First-principles data

formula	symmetry	functional	surface energy σ [J m⁻²]
Pt3Te2(0001)	P-3m1, trigonal	r2SCAN meta-GGA	0.07
TiRh2Cu(1 0 1)	P4/mmm, tetragonal	r2SCAN+rVV10	2.66